{"formula": "Zn2CaK3F9", "sg": "P-3m1, No. 164", "xc": "DFT-r2SCAN", "ab-plane effective electron mass [m0]": 0.52, "electron m* (∥ c) [m0]": 0.58}
{"formula": "ScAcRb2S4", "sg": "P2/m, No. 10", "xc": "r²SCAN+rVV10", "me* along b [m0]": 0.54, "electron effective mass at 15° from [101] [m0]": 0.82, "electron effective mass at 9° from [10−1] [m0]": 1.3}
{"formula": "Pu3AlS6", "sg": "Cmc21, No. 36", "xc": "DFT-r2SCAN", "electron m* (∥ c) [m0]": 8.8, "electron effective mass along a [m0]": 29}
{"formula": "MoKCl6", "sg": "C2/c, No. 15", "xc": "r²SCAN+U+rVV10", "electron effective mass along a [m0]": 1.4, "me* along b [m0]": 1.6}